Simulation summary

Crystal & Space group & Method & Free-ion μ$_{eff}$ of the f ion at 300 K [μB] \\
\hline
UCoSb$_{2}$ & #129 & the free ion's multiplets & 3.8 \\
YbHCl & P4/nmm & the free ion's multiplets & 0.00 \\
PrAlH6 & R-3m & the free ion's multiplets & 3.6 \\
Tm$_{2}$TeS$_{2}$ & #71 & the free ion's multiplets & 7.6 \\
RbPrSe$_{2}$ & #166 & the free ion's multiplets & 3.6 \\
GdPt$_{2}$ & #227 & the free ion's multiplets & 7.9 \\
CeOSe & #129 & the free ion's multiplets & 2.6 \\